{"compound": "zircon (ZrSiO4)", "system": "+4.5% (110) biaxial strain, out-of-plane dimension fixed", "method": "DFT (PBEsol)", "lowest optical phonon at the zone centre (negative if imaginary) [cm⁻¹]": 149.8, "mean electronic relative permittivity": 4.326, "long-wavelength refractive index (mean over directions)": 2.080, "measured": "unstrained ZrSiO4 (zircon, I41/amd): electronic permittivity 3.84 (at optical frequencies, approximate), refractive index 1.95 (average)"}